Relaxed structures from a DFT study of these cases:
- an N vacancy with added H near the interface of Si3N4 on Si(001)
- an N vacancy near the interface of Si3N4 on Si(001)

They can include metastable forms and reference structures, such as a clean host or a free molecule. Learned potentials proposed many of the starting structures, and made any amorphous part.

A periodic cell (H19N71Si163), relaxed in r2SCAN:
253
Lattice="11.5491 0 0 0 11.5491 0 0.5542 0.4135 28.1478" pbc="T T T"
N 6.841 3.522 0.01
N 11.387 4.989 0.102
Si 6.583 8.941 0.055
N 6.565 10.629 0.13
H 0.093 5.953 0.284
N 4.052 3.893 0.513
N 4.152 0.22 0.565
Si 9.718 0.414 0.786
Si 9.92 4.507 1.002
Si 9.727 8.426 0.992
Si 2.478 3.429 1.167
Si 5.663 3.775 1.246
Si 2.547 11.493 1.235
Si 2.823 7.706 1.325
Si 5.641 11.402 1.408
Si 5.22 7.819 1.546
Si 9.972 2.321 2.22
Si 2.126 5.647 2.344
Si 9.761 6.352 2.385
Si 5.892 5.797 2.518
Si 9.633 10.178 2.486
Si 6.004 1.89 2.589
Si 2.168 9.615 2.577
Si 2.261 1.771 2.714
Si 5.715 9.667 2.928
Si 8.044 2.135 3.733
Si 0.183 6.038 3.7
Si 0.199 2.125 3.796
Si 7.872 6.031 3.785
Si 0.102 9.869 3.767
Si 3.966 5.758 3.887
Si 7.824 9.832 3.952
Si 4.146 1.915 4.055
Si 3.841 9.721 4.221
Si 0.181 4.093 5.108
Si 7.928 4.058 5.119
Si 0.165 7.912 5.138
Si 0.165 0.205 5.199
Si 7.895 0.25 5.231
Si 7.85 7.874 5.243
Si 4.044 3.913 5.298
Si 3.948 7.688 5.317
Si 4.004 0.109 5.493
Si 9.827 4.049 6.514
Si 9.808 7.852 6.55
Si 9.809 0.167 6.603
Si 2.06 4.021 6.559
Si 6.016 4.019 6.557
Si 2.018 7.838 6.608
Si 5.927 7.829 6.598
Si 2.012 0.193 6.688
Si 6.01 0.176 6.683
Si 9.81 2.142 7.911
Si 9.81 5.942 7.929
Si 2.035 2.146 7.981
Si 5.972 2.138 7.976
Si 2.05 5.925 7.952
Si 5.963 5.922 7.952
Si 5.968 9.748 7.971
Si 2.064 9.759 7.97
Si 9.804 9.759 7.95
Si 7.907 2.147 9.307
Si 11.683 2.149 9.342
Si 4.003 2.151 9.289
Si 7.883 5.946 9.301
Si 11.708 5.931 9.328
Si 4.003 5.954 9.276
Si 7.88 9.737 9.333
Si 11.714 9.743 9.347
Si 4.015 9.772 9.3
Si 4.011 0.184 10.588
Si 7.888 0.184 10.594
Si 11.713 0.176 10.618
Si 3.992 4.07 10.669
Si 7.877 4.065 10.7
Si 11.712 4.062 10.731
Si 4.009 7.844 10.688
Si 7.866 7.818 10.727
Si 11.722 7.816 10.737
Si 2.098 0.209 11.95
Si 5.945 0.227 11.91
Si 5.911 4.09 12.023
Si 9.796 11.678 11.956
Si 2.106 4.085 12.085
Si 9.791 4.078 12.074
Si 2.113 7.835 12.11
Si 5.913 7.832 12.085
Si 9.789 7.789 12.092
Si 2.139 2.112 13.341
Si 5.877 2.136 13.295
Si 9.805 2.07 13.25
Si 9.791 9.763 13.338
Si 2.065 9.859 13.319
Si 5.969 9.874 13.261
Si 5.879 5.917 13.537
Si 2.135 5.938 13.587
Si 9.795 5.926 13.572
Si 7.85 2.033 14.505
Si 11.722 2.041 14.582
Si 4.039 10.031 14.555
Si 7.857 9.748 14.657
Si 11.698 9.785 14.701
Si 4.022 2.208 14.773
Si 7.806 5.857 14.899
Si 11.75 5.939 14.964
Si 4.029 5.938 15.089
Si 4.123 8.225 15.949
Si 7.842 11.734 15.896
Si 11.625 11.737 15.997
Si 3.999 0.295 16.102
Si 7.873 3.756 16.052
Si 11.717 3.817 16.08
Si 7.773 7.877 16.125
Si 11.833 7.98 16.23
Si 3.996 3.836 16.543
H 9.6 9.784 17.125
Si 9.669 0.68 17.267
Si 9.799 3.165 17.264
Si 9.735 8.297 17.303
Si 1.973 0.265 17.369
Si 5.914 8.56 17.434
Si 2.355 8.696 17.357
Si 6.019 11.726 17.353
Si 6.174 3.252 17.612
Si 1.815 3.345 17.709
N 6.071 10.161 18.15
N 2.094 10.254 18.194
N 6.271 1.579 18.418
N 1.61 1.688 18.422
N 2.772 7.503 18.565
H 6.366 6.669 18.732
N 5.679 7.419 18.725
N 9.811 4.026 18.85
N 6.668 4.387 18.906
N 1.353 4.562 18.939
H 11.592 7.249 18.909
H 6.797 10.124 18.876
N 4.036 5.181 19.43
Si 4.197 6.917 19.398
N 11.122 9.88 19.425
Si 9.917 11.143 19.38
Si 8.235 4.09 19.645
Si 1.354 7.431 19.558
Si 9.815 8.708 19.615
Si 11.342 4.265 19.737
Si 1.248 10.217 19.747
Si 0.76 1.364 19.997
Si 5.393 4.365 20.147
N 8.738 10.067 20.116
N 10.633 0.889 20.175
Si 6.406 1.71 20.173
Si 2.484 4.999 20.222
H 9.995 1.668 20.291
N 7.816 2.639 20.572
N 5.116 2.77 20.644
N 0.469 2.924 20.622
N 1.633 8.819 20.58
N 1.608 11.592 20.696
N 1.751 6.415 20.82
H 3.884 10.604 20.947
N 9.286 7.758 20.995
H 6.113 8.742 21.011
N 8.399 5.04 21.084
N 4.187 7.274 21.177
N 10.952 5.066 21.263
N 5.99 0.606 21.481
Si 2.61 7.821 21.534
N 5.804 5.168 21.63
H 6.589 5.806 21.579
Si 8.326 9.227 21.6
Si 9.593 6.147 21.676
N 6.593 9.271 21.738
N 3.108 4.527 21.805
Si 11.172 3.446 21.986
Si 8.283 3.572 21.975
N 3.907 10.517 21.966
Si 4.915 1.882 22.121
Si 4.355 5.83 22.205
H 3.443 1.665 22.266
Si 5.636 10.621 22.291
N 9.74 2.717 22.365
H 11.646 8.631 22.443
Si 2.445 11.513 22.484
H 11.052 11.582 22.839
Si 2.151 4.006 23.072
N 11.333 7.884 23.057
N 0.726 3.152 23.219
N 2.457 7.977 23.162
N 8.977 9.512 23.233
N 9.298 6.392 23.415
N 7.988 3.801 23.703
N 5.42 2.028 23.816
Si 9.83 8.059 23.828
N 10.905 11.489 23.844
N 8.212 0.92 23.871
Si 9.085 2.394 23.903
N 4.337 5.963 23.945
Si 1.127 7.302 23.906
N 1.53 5.603 24.034
N 6.03 10.814 24.014
N 2.147 10.611 24.055
Si 9.238 11.058 24.187
H 4.56 7.849 24.276
N 3.05 3.598 24.424
Si 6.574 0.863 24.451
Si 8.431 5.305 24.486
Si 2.704 9.057 24.469
H 0.828 5.141 24.674
Si 11.964 2.685 24.832
N 4.362 8.707 24.778
Si 0.835 11.452 24.798
Si 3.033 5.266 24.925
N 7.107 6.285 24.938
Si 4.423 2.766 25.043
N 10.264 2.5 25.071
Si 5.584 5.606 25.069
Si 5.573 9.748 25.301
N 1.389 8.15 25.399
N 1.263 1.438 25.55
N 10.093 8.353 25.557
N 5.18 4.12 25.803
N 11.977 4.075 25.879
N 8.815 10.82 25.862
N 9.138 4.861 26.028
N 6.573 1.002 26.195
N 11.908 10.595 26.161
N 3.902 1.697 26.288
Si 10.331 3.705 26.256
N 7.01 8.825 26.303
Si 11.677 8.914 26.289
Si 8.84 9.211 26.364
Si 6.824 7.069 26.489
N 4.765 10.552 26.539
N 2.833 5.397 26.611
N 5.264 6.47 26.624
Si 2.291 1.674 26.941
Si 5.03 0.617 26.992
H 4.08 10.004 27.04
Si 8.005 11.926 27.032
Si 4.483 5.048 27.146
Si 1.418 4.544 27.186
H 10.338 3.223 27.635
Si 8.599 5.055 27.698
N 7.844 6.572 27.731
Si 12.003 10.994 27.825
N 9.046 1.318 27.892
N 2.075 3.152 27.931
H 3.003 8.312 28.041
N 2.033 11.843 27.997
H 7.724 2.965 28.09
H 8.446 7.293 28.114
N 8.866 8.998 28.077
N 11.627 9.157 28.059

A periodic cell (H19N71Si163, charge +2), relaxed in r2SCAN:
253
Lattice="11.5491 0 0 0 11.5491 0 0.5542 0.4135 28.1478" pbc="T T T"
N 6.883 3.544 0.038
Si 6.572 8.956 0.022
N 6.566 10.647 0.105
N 11.433 5.03 0.152
H 0.122 6.004 0.3
N 4.06 3.889 0.473
N 4.16 0.215 0.554
Si 9.719 0.46 0.771
Si 9.735 8.494 0.943
Si 9.933 4.572 0.993
Si 2.499 3.436 1.148
Si 5.66 3.792 1.222
Si 2.554 11.523 1.216
Si 2.822 7.725 1.323
Si 5.65 11.414 1.388
Si 5.221 7.84 1.534
Si 9.964 2.367 2.231
Si 2.143 5.664 2.353
Si 9.777 6.417 2.393
Si 5.889 5.815 2.509
Si 9.643 10.205 2.494
Si 6.003 1.909 2.583
Si 2.164 9.635 2.574
Si 2.274 1.796 2.721
Si 5.72 9.678 2.923
Si 8.04 2.159 3.736
Si 0.196 6.05 3.7
Si 0.207 2.143 3.791
Si 7.878 6.059 3.773
Si 0.103 9.887 3.768
Si 3.978 5.773 3.896
Si 7.823 9.861 3.95
Si 4.156 1.928 4.059
Si 3.841 9.747 4.214
Si 0.183 4.11 5.122
Si 7.931 4.085 5.122
Si 0.166 0.225 5.207
Si 7.899 0.274 5.239
Si 0.168 7.928 5.151
Si 7.854 7.895 5.248
Si 4.05 3.927 5.312
Si 3.96 7.703 5.323
Si 4.009 0.119 5.505
Si 9.83 4.059 6.523
Si 9.81 0.18 6.61
Si 2.067 4.031 6.572
Si 6.027 4.033 6.567
Si 5.935 7.848 6.607
Si 2.024 7.858 6.615
Si 9.808 7.865 6.556
Si 2.014 0.206 6.695
Si 6.016 0.186 6.691
Si 9.811 2.151 7.926
Si 9.81 5.953 7.941
Si 5.977 2.146 7.985
Si 2.039 2.154 7.995
Si 2.058 5.937 7.964
Si 5.966 5.933 7.965
Si 2.069 9.776 7.984
Si 5.972 9.761 7.985
Si 9.807 9.774 7.96
Si 4.011 2.158 9.298
Si 7.908 2.151 9.321
Si 11.708 5.94 9.34
Si 4.01 5.963 9.29
Si 7.889 5.953 9.317
Si 7.886 9.739 9.346
Si 4.019 9.775 9.312
Si 11.684 2.152 9.354
Si 11.711 9.746 9.358
Si 4.014 0.188 10.595
Si 7.886 0.183 10.606
Si 11.713 0.179 10.631
Si 3.998 4.071 10.68
Si 7.876 4.063 10.716
Si 11.713 4.063 10.741
Si 4.014 7.85 10.703
Si 7.871 7.823 10.744
Si 11.727 7.825 10.752
Si 5.944 0.221 11.925
Si 2.102 0.207 11.956
Si 5.914 4.088 12.045
Si 9.791 11.673 11.972
Si 2.109 4.084 12.092
Si 9.793 4.073 12.095
Si 2.119 7.829 12.125
Si 5.917 7.827 12.104
Si 9.795 7.785 12.117
Si 2.134 2.108 13.344
Si 5.875 2.124 13.309
Si 9.79 2.06 13.273
Si 2.076 9.859 13.325
Si 5.982 9.866 13.278
Si 9.795 9.765 13.358
Si 2.136 5.929 13.598
Si 5.881 5.912 13.561
Si 9.797 5.917 13.596
Si 7.834 2.015 14.549
Si 11.72 2.031 14.596
Si 4.049 10.014 14.576
Si 7.86 9.736 14.693
Si 11.716 9.791 14.713
Si 4.014 2.196 14.784
Si 7.806 5.84 14.931
Si 11.762 5.926 14.988
Si 4.022 5.913 15.112
Si 7.864 11.711 15.944
Si 4.14 8.199 15.961
Si 11.644 11.738 16.022
Si 4.027 0.282 16.11
Si 7.829 3.737 16.098
Si 11.678 3.798 16.099
Si 7.79 7.858 16.157
Si 11.854 7.991 16.228
Si 3.968 3.798 16.57
H 9.621 9.815 17.103
Si 9.701 0.689 17.311
Si 9.758 3.15 17.297
Si 9.767 8.332 17.301
Si 2.389 8.684 17.386
Si 6.025 11.677 17.412
Si 2.014 11.801 17.407
Si 5.912 8.493 17.48
Si 6.126 3.184 17.668
Si 1.774 3.311 17.726
N 6.081 10.099 18.173
N 2.162 10.254 18.237
N 6.258 1.522 18.474
N 1.63 1.65 18.488
N 2.763 7.423 18.533
N 5.645 7.326 18.741
H 6.349 6.593 18.791
N 9.739 3.959 18.898
N 1.269 4.522 18.916
H 11.564 7.258 18.851
H 6.754 10.073 18.947
N 6.545 4.273 18.991
N 3.952 5.056 19.438
Si 4.159 6.795 19.404
N 11.22 9.933 19.423
Si 10.001 11.18 19.436
Si 1.33 7.38 19.502
Si 9.915 8.736 19.603
Si 8.145 4.048 19.7
Si 11.282 4.228 19.756
Si 1.343 10.189 19.802
Si 0.863 1.383 20.108
N 8.836 10.085 20.132
Si 5.238 4.172 20.242
Si 2.393 4.914 20.246
N 10.759 0.85 20.309
Si 6.363 1.629 20.256
N 1.656 8.746 20.546
H 10.148 1.605 20.603
N 4.932 2.538 20.734
N 7.713 2.633 20.668
N 0.525 2.95 20.705
N 1.641 6.343 20.774
N 1.776 11.578 20.814
H 6.3 8.62 20.93
N 9.385 7.758 20.959
N 8.335 5.058 21.099
N 10.902 5.066 21.245
N 4.101 7.16 21.174
N 6.081 0.441 21.483
Si 2.495 7.66 21.528
H 6.511 5.631 21.557
Si 8.456 9.193 21.588
N 5.71 5.019 21.673
Si 9.573 6.149 21.662
H 4.098 9.112 21.7
N 6.751 9.088 21.715
N 3.029 4.514 21.824
N 4.18 10.104 21.881
Si 8.232 3.596 22.021
Si 4.732 1.453 22.123
Si 11.183 3.524 22.053
Si 4.276 5.733 22.229
Si 5.836 10.447 22.243
Si 2.99 11.326 22.152
H 2.716 2.062 22.289
N 9.732 2.78 22.371
H 11.618 8.787 22.523
H 11.052 11.599 22.762
Si 2.365 3.36 22.866
N 11.342 7.979 23.069
N 2.434 8.071 23.112
N 9.026 9.543 23.225
N 0.712 3.241 23.292
N 9.296 6.423 23.405
N 7.962 3.816 23.736
N 8.22 0.94 23.845
N 5.3 1.894 23.769
Si 9.847 8.08 23.833
N 2.217 10.861 23.766
N 10.935 11.552 23.775
Si 9.079 2.418 23.911
N 4.232 5.965 23.941
Si 1.13 7.454 23.965
N 6.151 10.735 23.973
N 1.372 5.817 24.167
Si 9.264 11.092 24.156
H 4.458 7.867 24.29
Si 2.731 9.254 24.309
Si 6.567 0.827 24.395
N 3.055 3.564 24.388
Si 8.395 5.344 24.478
H 0.604 5.297 24.579
N 4.337 8.778 24.724
Si 0.868 11.551 24.709
Si 2.847 5.241 24.802
Si 11.939 2.765 24.875
N 7.049 6.314 24.888
Si 4.436 2.77 25.023
Si 5.517 5.619 25.023
N 10.237 2.515 25.1
N 1.455 8.467 25.334
Si 5.598 9.743 25.271
N 1.309 1.51 25.495
N 10.128 8.396 25.558
N 5.243 4.1 25.76
N 8.843 10.843 25.842
N 11.917 4.074 25.978
N 9.114 4.922 26.017
N 6.578 1 26.147
N 11.931 10.739 26.101
Si 11.694 9.064 26.238
N 3.92 1.737 26.31
Si 10.268 3.732 26.275
N 7.005 8.835 26.291
Si 8.847 9.231 26.345
N 2.831 5.328 26.535
Si 6.781 7.069 26.454
N 4.771 10.579 26.487
N 5.222 6.47 26.595
Si 2.308 1.727 26.922
H 4.029 10.046 26.921
Si 5.04 0.633 26.967
Si 8.006 11.942 26.994
Si 4.47 5.012 27.073
Si 1.421 4.572 27.196
H 10.146 3.275 27.661
Si 8.594 5.109 27.688
N 7.797 6.602 27.717
Si 12.008 11.095 27.782
N 9.024 1.326 27.902
N 2.064 3.171 27.957
H 2.983 8.312 28.043
N 11.616 9.284 28.006
N 2.036 11.897 27.986
H 7.762 2.987 28.1
H 8.41 7.333 28.068
N 8.86 9.019 28.061

A periodic cell (H19N71Si163), relaxed in r2SCAN:
253
Lattice="11.5491 0 0 0 11.5491 0 0.5542 0.4135 28.1478" pbc="T T T"
N 6.882 3.516 0.026
Si 6.57 8.941 0.042
N 11.414 5.003 0.075
N 6.556 10.631 0.11
H 0.114 5.971 0.245
N 4.055 3.929 0.48
N 4.163 0.2 0.577
Si 9.718 0.44 0.784
Si 9.945 4.526 0.97
Si 9.72 8.452 0.981
Si 2.496 3.442 1.147
Si 5.664 3.788 1.214
Si 2.554 11.502 1.239
Si 2.825 7.714 1.327
Si 5.655 11.402 1.411
Si 5.221 7.822 1.542
Si 9.981 2.347 2.212
Si 2.134 5.652 2.34
Si 9.776 6.365 2.366
Si 5.899 5.798 2.506
Si 9.638 10.196 2.484
Si 6.005 1.906 2.576
Si 2.172 9.624 2.579
Si 2.276 1.79 2.706
Si 5.729 9.666 2.928
Si 8.048 2.153 3.722
Si 0.192 6.048 3.695
Si 0.21 2.137 3.788
Si 7.884 6.043 3.77
Si 0.107 9.877 3.768
Si 3.976 5.765 3.882
Si 7.834 9.843 3.955
Si 4.156 1.923 4.054
Si 3.852 9.728 4.218
Si 0.188 4.103 5.106
Si 7.937 4.072 5.114
Si 0.172 7.919 5.139
Si 0.173 0.217 5.196
Si 7.901 0.266 5.227
Si 7.863 7.88 5.24
Si 4.053 3.923 5.298
Si 3.958 7.694 5.316
Si 4.013 0.117 5.493
Si 9.835 4.059 6.514
Si 9.816 0.178 6.601
Si 2.068 4.031 6.559
Si 6.026 4.03 6.557
Si 2.028 7.845 6.61
Si 5.938 7.837 6.597
Si 9.817 7.858 6.553
Si 2.021 0.201 6.688
Si 6.02 0.185 6.685
Si 9.817 2.153 7.914
Si 9.818 5.949 7.934
Si 5.982 2.149 7.978
Si 2.044 2.155 7.983
Si 2.059 5.933 7.957
Si 5.973 5.932 7.956
Si 2.072 9.766 7.974
Si 5.978 9.755 7.973
Si 9.812 9.769 7.952
Si 4.013 2.161 9.292
Si 7.915 2.157 9.313
Si 11.691 2.157 9.346
Si 11.716 5.937 9.336
Si 4.014 5.961 9.283
Si 7.892 5.954 9.309
Si 7.889 9.744 9.339
Si 4.024 9.779 9.305
Si 11.721 9.75 9.352
Si 4.021 0.193 10.592
Si 7.895 0.192 10.598
Si 11.719 0.183 10.623
Si 4.003 4.077 10.679
Si 7.885 4.074 10.711
Si 11.719 4.068 10.741
Si 7.877 7.824 10.738
Si 11.728 7.823 10.747
Si 4.019 7.852 10.697
Si 5.955 0.236 11.918
Si 2.107 0.218 11.953
Si 5.92 4.096 12.04
Si 9.801 11.685 11.963
Si 2.115 4.091 12.094
Si 9.799 4.083 12.089
Si 2.122 7.84 12.118
Si 5.923 7.838 12.099
Si 9.797 7.794 12.111
Si 5.888 2.139 13.31
Si 9.806 2.072 13.265
Si 2.077 9.868 13.321
Si 5.984 9.884 13.271
Si 2.147 2.117 13.352
Si 9.795 9.774 13.351
Si 2.143 5.942 13.599
Si 5.887 5.923 13.558
Si 9.803 5.927 13.595
Si 7.856 2.033 14.532
Si 11.727 2.046 14.591
Si 4.052 10.039 14.559
Si 7.865 9.76 14.68
Si 11.71 9.799 14.704
Si 4.03 2.216 14.785
Si 7.812 5.853 14.925
Si 11.765 5.937 14.986
Si 4.03 5.94 15.11
Si 7.849 11.74 15.937
Si 4.137 8.238 15.959
Si 11.644 11.746 16.012
Si 4.024 0.299 16.11
Si 7.861 3.748 16.087
Si 11.715 3.807 16.106
Si 7.782 7.881 16.142
Si 11.846 7.998 16.231
Si 3.998 3.828 16.573
H 9.617 9.809 17.127
Si 9.692 0.696 17.288
Si 9.793 3.163 17.291
Si 9.752 8.321 17.301
Si 2.003 0.27 17.374
Si 2.369 8.712 17.366
Si 6.021 11.726 17.4
Si 5.922 8.554 17.456
Si 6.16 3.227 17.656
Si 1.816 3.338 17.736
N 6.075 10.152 18.18
N 2.13 10.278 18.228
N 6.24 1.567 18.478
N 1.647 1.656 18.475
N 2.777 7.508 18.554
N 5.676 7.413 18.741
H 6.375 6.674 18.775
N 9.794 3.98 18.892
N 6.643 4.353 18.948
N 1.337 4.564 18.935
H 11.591 7.29 18.886
H 6.806 10.116 18.902
N 4.01 5.171 19.402
Si 4.189 6.897 19.403
N 11.166 9.904 19.414
Si 9.958 11.167 19.399
Si 1.357 7.429 19.538
Si 9.856 8.717 19.612
Si 8.205 4.051 19.686
Si 11.335 4.252 19.757
Si 1.276 10.186 19.755
Si 0.825 1.377 20.049
N 8.794 10.083 20.125
Si 5.34 4.355 20.174
Si 2.468 4.993 20.246
N 10.721 0.852 20.251
Si 6.301 1.71 20.256
H 10.112 1.63 20.484
N 0.535 2.932 20.627
N 1.662 8.809 20.582
N 7.749 2.616 20.653
N 4.996 2.763 20.66
N 1.712 6.41 20.796
N 1.673 11.553 20.8
H 4.04 9.859 20.874
N 9.321 7.754 20.979
H 6.183 8.743 20.958
N 8.414 5.031 21.096
N 4.162 7.239 21.17
N 10.981 5.057 21.278
N 5.771 0.613 21.525
Si 2.582 7.755 21.545
N 5.788 5.156 21.642
H 6.583 5.78 21.584
Si 8.377 9.222 21.592
Si 9.621 6.136 21.681
N 6.654 9.275 21.69
N 3.092 4.587 21.82
N 4.005 10.113 21.858
Si 11.319 3.467 22.042
Si 8.324 3.566 21.998
Si 4.665 1.959 22.193
Si 4.325 5.807 22.215
Si 2.656 11.127 22.21
Si 5.664 10.574 22.268
N 9.831 2.757 22.353
H 11.612 8.782 22.536
H 3.301 0.84 22.581
Si 2.705 3.232 22.798
H 11.026 11.545 22.791
N 11.311 7.966 23.058
N 0.963 2.987 23.151
N 2.42 7.992 23.155
N 8.967 9.518 23.235
N 9.31 6.397 23.417
N 8.031 3.774 23.709
N 8.22 0.926 23.838
N 5.372 2.011 23.836
Si 9.818 8.065 23.836
N 2.055 10.671 23.809
N 10.895 11.491 23.801
Si 9.151 2.377 23.879
N 4.264 5.96 23.939
Si 1.081 7.372 23.943
N 6.022 10.805 23.984
N 1.351 5.742 24.107
Si 9.227 11.059 24.171
H 4.466 7.867 24.293
Si 6.563 0.869 24.415
N 3.096 3.561 24.429
Si 2.67 9.129 24.391
Si 8.429 5.292 24.482
H 0.627 5.221 24.598
N 4.312 8.765 24.746
Si 0.541 2.714 24.784
Si 2.848 5.233 24.768
Si 0.804 11.48 24.764
N 7.085 6.269 24.904
N 10.361 2.486 25.01
Si 5.532 5.625 25.041
Si 4.476 2.805 25.112
Si 5.559 9.753 25.287
N 1.397 8.335 25.371
N 1.345 1.424 25.5
N 10.095 8.372 25.563
N 5.272 4.133 25.826
N 8.819 10.824 25.848
N 12.01 4.031 25.885
N 9.165 4.832 26.003
N 11.903 10.665 26.145
N 6.582 0.99 26.167
Si 10.367 3.668 26.219
N 3.94 1.728 26.343
N 7 8.826 26.285
Si 11.664 8.988 26.281
Si 8.828 9.215 26.359
N 2.838 5.359 26.513
Si 6.812 7.059 26.454
N 4.749 10.569 26.517
N 5.235 6.513 26.593
Si 2.318 1.686 26.939
Si 5.051 0.619 27.003
H 4.071 10.015 27.023
Si 8.005 11.927 27.015
Si 4.466 5.069 27.093
Si 1.448 4.554 27.157
H 10.324 3.208 27.605
Si 8.624 5.047 27.667
N 7.854 6.561 27.679
Si 12.004 11.046 27.821
N 9.042 1.315 27.883
N 2.079 3.16 27.936
H 3.001 8.32 28.044
N 11.61 9.22 28.042
N 2.041 11.858 27.997
H 7.767 2.958 28.118
H 8.434 7.287 28.085
N 8.852 9.001 28.071
